DFT results

With RPBE//r2SCAN+rVV10, we obtain for the reaction O(surface) + 2 HF(g) → 2 F(surface) + H2O(g) on rearranged form of fluorinated rutile TiO2(110), with terminal F and bridging F, after replacing 5.2 O per nm² by 2 F each (1.15 nm² surface cell) (remark: not checked against measurements; a rebuilt layer, which a real surface needn't reach; sensitive to the slab's thickness) a mean reaction energy between zero coverage and this coverage of -0.83 eV and a mean reaction energy between 3.5 nm⁻² and this coverage of -1.14 eV. Calculations on m-phase HfO2 (P21/c) with a titanium content of 12.5% of all cations (εxx = εyy = +2% referred to the polar phase's (111) plane, this phase's own lowest-energy orientation, one SQS realization, Hf28Ti4O64) with r2SCAN+rVV10 yield a volume per cation of 32.55 Å^3 and an average in-plane stress (positive = tensile, negative = compressive) of -2.5 GPa. With r2SCAN, we obtain for Tc on Hf's site in monoclinic HfO2 in P21/c (net spin 0 μB at charge -3 and 1 μB at charge -4, in a metastable form at charge -3) (remark: one charge is never the lowest (negative U); a lower electronic state was found) a mass-weighted atomic displacement between the relaxed -3 and -4 charge states of 3.05 amu^½ Å and a maximum ionic displacement between the -3 and -4 charge states of 0.18 Å. With LDA, we obtain for a bilayer of MoSSe (S-Mo-Se from the bottom) sliding from AbA BaB to AbA CbC stacking (site letters run upward through the stack, cations lowercase and anions uppercase) (remark: not checked against measurements; the LDA lacks long-range dispersion) an interlayer binding energy Eb (AbA BaB stacking) of 13.57 meV/Å^2.